DFT results

Ru(10-11) with adsorbed CH3C(CH)C(CH)CH3 / r2SCAN+rVV10//rev-vdW-DF2 (remark: the same calculation in rev-vdW-DF2 missed its lab check) / formation energy with CH4(g) and H2(g) as reference states: 3.77 eV
CHOH adsorbed on Mo(110) precovered with 10.7 F per nm², 1.12 nm² cell / optB88-vdW//rev-vdW-DF2 (remark: the same calculation in rev-vdW-DF2 missed its lab check on clean surfaces; the layer rearranges into a higher form than its reference, and a lower one may exist; the layer has a lower arrangement that the search missed) / formation energy relative to CH4(g), H2O(g) and H2(g): 1.06 eV
interstitial chlorine in amorphous InGaZnO4, at a site where it is a chloride anion at net charge -1, Cl bound to neighboring Ga at 2.35 Å and Zn at 2.54 Å, electron chemical potential at the CBM, μ_Cl = ½μ(Cl2) / HSE06 (remark: a learned potential made the glass; not checked against measurements; one site in one model) / formation energy at charge -1: -0.58 eV